Relaxed structures from a DFT study of Mg on Ga's site next to N on O's site in Ga2O3 (C2/m); at a 6-fold site of Ga and a 3-fold site of O

They can include metastable forms, forms that only their symmetry keeps from distorting, and reference structures, such as a clean host or a free molecule. Many lattices were held, and may come from another functional. Learned potentials proposed many of the starting structures, and made any amorphous part.

A supercell with the defect (31 Ga, 1 Mg, 1 N and 47 O atoms, charge +3, net moment 1 μB), relaxed in r2SCAN:
80
Lattice="-7.5171 -1.5199 5.6388 -6.1283 7.5996 -0.0022 -4.7395 -7.5996 -5.6432" pbc="T T T"
Ga -6.947 -6.087 -4.568
Ga -6.965 -3.03 -4.592
O -5.056 -6.052 -4.302
O -11.16 -1.538 -4.287
Ga -4.089 -4.52 -3.964
Ga -10.16 -3.06 -3.973
Ga -10.2 0.025 -3.984
O -7.297 -7.654 -3.467
O -7.331 -4.562 -3.459
O -7.378 -1.505 -3.452
O -9.658 -3.046 -2.218
O -3.501 -1.541 -2.231
O -9.682 -0.004 -2.24
O -9.652 3.026 -2.236
O -9.646 -6.117 -2.143
Ga -6.86 -4.562 -1.685
Ga -6.87 -1.541 -1.695
Ga -12.984 -0.008 -1.681
Ga -6.785 1.494 -1.682
O -11.927 -4.625 -1.402
Ga -12.842 -3.073 -1.368
O -5.835 -3.049 -1.386
O -11.943 -1.52 -1.442
O -11.989 1.517 -1.375
O -5.817 3.051 -1.365
O -5.827 -0.048 -1.344
Ga -3.904 -3.059 -1.128
Ga -10.037 -1.508 -1.078
Ga -3.914 -0.04 -1.111
Ga -10.061 1.495 -1.117
Ga -10.016 -4.536 -1.044
Ga -10.12 -7.427 -0.81
Ga -4.014 2.856 -0.813
O -8.178 -1.512 -0.359
O -14.317 -0.021 -0.374
O -2.026 0.038 -0.402
O -8.139 1.48 -0.393
O -8.155 -4.571 -0.331
O -14.308 -3.046 -0.298
O -8.13 4.551 -0.262
O -10.166 3.03 0.24
O -10.262 -3.031 0.311
O -4.049 -1.562 0.297
O -10.25 0.023 0.314
O -4.123 4.467 0.311
O -10.227 -5.993 0.423
O -16.373 -1.389 0.351
O -4.121 1.426 0.441
Ga -8.284 2.916 0.921
Ga -8.268 6.184 0.888
Ga -8.392 -0.018 1.016
Ga -8.426 -3.033 1.051
Ga -14.451 -1.498 1.061
Ga -14.444 1.566 1.097
O -6.521 -3.012 1.312
O -12.581 -4.522 1.363
O -12.536 -1.487 1.375
Ga -5.523 -1.496 1.38
O -6.454 3.026 1.437
Ga -11.589 3.131 1.352
O -6.475 0.01 1.462
O -12.507 1.599 1.502
Ga -11.556 -3.017 1.658
Ga -11.524 0.032 1.676
Ga -5.448 1.506 1.762
O -8.733 -4.543 2.228
O -8.784 -1.501 2.181
O -14.77 0.026 2.196
O -8.771 1.523 2.174
O -8.962 4.375 2.442
N -10.299 4.301 2.649
O -10.777 5.495 3.057
O -11.116 0.025 3.474
Ga -8.206 -1.534 3.915
Ga -8.241 1.481 3.936
Ga -14.349 3.052 3.982
O -7.177 -0.02 4.204
O -13.343 4.557 4.177
Mg -11.541 4.62 4.855
O -9.604 1.548 5.221

A supercell with the defect (31 Ga, 1 Mg, 1 N and 47 O atoms, charge +3, net moment 1 μB), relaxed in HSE06:
80
Lattice="-7.5171 -1.5199 5.6388 -6.1283 7.5996 -0.0022 -4.7395 -7.5996 -5.6432" pbc="T T T"
Ga -6.946 -6.083 -4.559
Ga -6.964 -3.024 -4.583
O -5.055 -6.052 -4.308
O -11.158 -1.538 -4.293
Ga -4.099 -4.519 -3.969
Ga -10.173 -3.062 -3.972
Ga -10.21 0.027 -3.983
O -7.273 -7.656 -3.471
O -7.308 -4.558 -3.455
O -7.357 -1.498 -3.446
O -9.687 -3.043 -2.219
O -3.524 -1.544 -2.239
O -9.715 -0.003 -2.239
O -9.681 3.026 -2.242
O -9.677 -6.111 -2.139
Ga -6.856 -4.563 -1.681
Ga -6.865 -1.537 -1.691
Ga -12.984 -0.013 -1.682
Ga -6.773 1.5 -1.68
O -11.939 -4.617 -1.391
Ga -12.856 -3.073 -1.364
O -5.842 -3.049 -1.387
O -11.957 -1.527 -1.431
O -11.999 1.513 -1.377
O -5.811 3.056 -1.363
O -5.829 -0.044 -1.342
Ga -3.908 -3.061 -1.137
Ga -10.045 -1.506 -1.077
Ga -3.917 -0.042 -1.124
Ga -10.069 1.494 -1.121
Ga -10.023 -4.53 -1.046
Ga -10.127 -7.414 -0.795
Ga -4.013 2.85 -0.799
O -8.182 -1.508 -0.371
O -14.323 -0.023 -0.387
O -2.029 0.039 -0.417
O -8.135 1.482 -0.407
O -8.16 -4.573 -0.34
O -14.311 -3.043 -0.291
O -8.126 4.552 -0.269
O -10.161 3.026 0.234
O -10.255 -3.031 0.322
O -4.044 -1.562 0.294
O -10.246 0.025 0.325
O -4.124 4.464 0.327
O -10.226 -5.991 0.436
O -16.375 -1.377 0.367
O -4.117 1.432 0.456
Ga -8.278 2.905 0.909
Ga -8.261 6.195 0.867
Ga -8.385 -0.022 1.015
Ga -8.42 -3.032 1.052
Ga -14.444 -1.492 1.065
Ga -14.437 1.573 1.103
O -6.512 -3.015 1.288
Ga -11.584 3.134 1.337
O -12.578 -4.519 1.359
O -12.528 -1.484 1.372
Ga -5.517 -1.505 1.37
O -6.452 3.022 1.432
O -6.458 -0.001 1.454
O -12.493 1.606 1.492
Ga -11.562 -3.017 1.652
Ga -11.529 0.036 1.675
Ga -5.456 1.501 1.765
O -8.705 -4.54 2.232
O -8.754 -1.503 2.181
O -14.738 0.033 2.196
O -8.737 1.516 2.169
O -8.984 4.351 2.457
N -10.305 4.29 2.634
O -10.784 5.464 3.046
O -11.14 0.024 3.474
Ga -8.197 -1.526 3.915
Ga -8.238 1.488 3.936
Ga -14.336 3.056 3.986
O -7.181 -0.013 4.211
O -13.349 4.564 4.184
Mg -11.548 4.626 4.876
O -9.609 1.551 5.209

A supercell with the defect (31 Ga, 1 Mg, 1 N and 47 O atoms, charge +3, net moment 1 μB), relaxed in PBEsol:
80
Lattice="-7.5171 -1.5199 5.6388 -6.1283 7.5996 -0.0022 -4.7395 -7.5996 -5.6432" pbc="T T T"
Ga -6.946 -6.085 -4.561
Ga -6.965 -3.029 -4.583
O -5.054 -6.051 -4.304
O -11.156 -1.538 -4.29
Ga -4.092 -4.518 -3.965
Ga -10.164 -3.063 -3.97
Ga -10.202 0.027 -3.982
O -7.302 -7.656 -3.469
O -7.335 -4.561 -3.454
O -7.384 -1.502 -3.451
O -9.652 -3.046 -2.218
O -3.492 -1.542 -2.234
O -9.677 -0.003 -2.24
O -9.648 3.026 -2.239
O -9.64 -6.12 -2.141
Ga -6.856 -4.564 -1.681
Ga -6.869 -1.54 -1.696
Ga -12.987 -0.012 -1.684
Ga -6.78 1.496 -1.682
O -11.928 -4.625 -1.406
Ga -12.839 -3.075 -1.353
O -5.837 -3.047 -1.389
O -11.945 -1.522 -1.448
O -11.993 1.511 -1.376
O -5.818 3.054 -1.363
O -5.828 -0.048 -1.338
Ga -3.906 -3.06 -1.134
Ga -10.038 -1.507 -1.081
Ga -3.913 -0.04 -1.118
Ga -10.066 1.495 -1.122
Ga -10.015 -4.536 -1.049
Ga -10.128 -7.423 -0.805
Ga -4.016 2.855 -0.808
O -8.178 -1.512 -0.359
O -14.317 -0.022 -0.374
O -2.027 0.041 -0.402
O -8.137 1.478 -0.397
O -8.155 -4.573 -0.331
O -14.309 -3.042 -0.294
O -8.128 4.551 -0.26
O -10.164 3.027 0.231
O -10.262 -3.031 0.309
O -4.048 -1.564 0.29
O -10.252 0.023 0.312
O -4.123 4.464 0.316
O -10.227 -5.989 0.425
O -16.374 -1.385 0.354
O -4.121 1.424 0.444
Ga -8.281 2.911 0.918
Ga -8.263 6.186 0.885
Ga -8.394 -0.019 1.018
Ga -8.426 -3.034 1.053
Ga -14.447 -1.496 1.065
Ga -14.436 1.569 1.101
O -6.522 -3.014 1.307
O -12.579 -4.518 1.36
O -12.531 -1.482 1.376
Ga -5.53 -1.497 1.36
O -6.452 3.023 1.439
Ga -11.573 3.14 1.365
O -6.476 0.009 1.467
O -12.498 1.609 1.512
Ga -11.556 -3.014 1.658
Ga -11.524 0.039 1.677
Ga -5.449 1.502 1.766
O -8.742 -4.544 2.228
O -8.794 -1.502 2.18
O -14.767 0.029 2.196
O -8.777 1.52 2.171
O -8.971 4.357 2.447
N -10.304 4.294 2.647
O -10.778 5.488 3.044
O -11.111 0.027 3.475
Ga -8.208 -1.531 3.912
Ga -8.245 1.484 3.933
Ga -14.348 3.054 3.98
O -7.182 -0.017 4.202
O -13.351 4.56 4.174
Mg -11.544 4.618 4.851
O -9.604 1.551 5.223

A supercell with the defect (31 Ga, 1 Mg, 1 N and 47 O atoms, charge +3, net moment 1 μB), relaxed in RPBE:
80
Lattice="-7.5171 -1.5199 5.6388 -6.1283 7.5996 -0.0022 -4.7395 -7.5996 -5.6432" pbc="T T T"
Ga -6.952 -6.089 -4.562
Ga -6.972 -3.035 -4.587
O -5.057 -6.051 -4.289
O -11.156 -1.538 -4.281
Ga -4.08 -4.519 -3.959
Ga -10.148 -3.06 -3.975
Ga -10.188 0.026 -3.985
O -7.355 -7.656 -3.458
O -7.385 -4.565 -3.455
O -7.431 -1.51 -3.454
O -9.618 0 -2.25
O -9.578 -6.135 -2.154
O -9.596 -3.051 -2.228
O -3.449 -1.541 -2.231
O -9.601 3.028 -2.237
Ga -6.861 -4.565 -1.689
Ga -6.877 -1.543 -1.706
Ga -12.99 -0.01 -1.684
Ga -6.793 1.49 -1.682
O -11.926 -1.518 -1.478
O -11.91 -4.638 -1.429
O -5.832 -3.049 -1.398
O -11.984 1.513 -1.382
O -5.821 3.049 -1.376
Ga -12.811 -3.077 -1.341
O -5.824 -0.052 -1.349
Ga -9.997 -4.547 -1.06
Ga -3.9 -3.058 -1.13
Ga -10.02 -1.508 -1.094
Ga -3.903 -0.036 -1.117
Ga -10.055 1.496 -1.127
Ga -10.116 -7.441 -0.83
Ga -4.01 2.865 -0.837
O -14.302 -0.024 -0.358
O -2.012 0.037 -0.385
O -8.133 1.478 -0.378
O -8.14 -4.574 -0.317
O -14.3 -3.045 -0.302
O -8.164 -1.514 -0.344
O -8.123 4.55 -0.246
O -10.18 3.034 0.243
O -10.278 -3.032 0.293
O -4.06 -1.564 0.294
O -16.38 -1.403 0.327
O -10.265 0.022 0.296
O -4.131 4.474 0.284
O -10.234 -5.998 0.407
O -4.131 1.42 0.42
Ga -8.288 2.92 0.938
Ga -8.275 6.173 0.918
Ga -8.41 -0.012 1.03
Ga -8.44 -3.035 1.062
Ga -14.458 -1.503 1.068
Ga -14.447 1.559 1.107
O -6.532 -3.011 1.343
O -12.583 -4.52 1.37
O -12.539 -1.485 1.384
Ga -5.541 -1.485 1.367
Ga -11.582 3.136 1.389
O -6.494 0.022 1.488
O -12.512 1.605 1.546
O -6.452 3.026 1.453
Ga -11.548 -3.015 1.669
Ga -11.518 0.036 1.676
Ga -5.434 1.507 1.764
O -8.794 -4.548 2.233
O -8.847 -1.499 2.19
O -14.825 0.019 2.203
O -8.847 1.534 2.185
O -8.956 4.392 2.445
N -10.296 4.319 2.684
O -10.767 5.534 3.068
O -11.06 0.032 3.466
Ga -8.209 -1.544 3.912
Ga -8.25 1.476 3.93
Ga -14.359 3.051 3.978
O -13.332 4.548 4.15
O -7.176 -0.024 4.185
Mg -11.53 4.612 4.825
O -9.595 1.556 5.229
